When an isolated slab with 6 metal-atom layers built from bulk ferroelectric Pca21 HfO2 in the (100) orientation (c as the polar axis, uptake of 3 H2O per surface in a 25 Å² cell) is calculated with r2SCAN+rVV10 (remark: not checked against measurements; some molecules are loosely bound and turn easily; sensitive to the arrangement of H), the magnitude of the difference between its faces' vacuum levels is 0.04 eV and the change in ionisation energy from the bare film (from the bulk band edge, mean of both faces) is -1.62 eV.
When an isolated slab with 2 metal-atom layers built from bulk ferroelectric Pca21 ZrO2 in the (010) orientation (c as the polar axis, uptake of 2 H2O per surface in a 27 Å² cell) is calculated with r2SCAN on r2SCAN+rVV10 geometries (remark: not checked against measurements; sensitive to the arrangement of H), the magnitude of the difference between its faces' vacuum levels is 0.00 eV.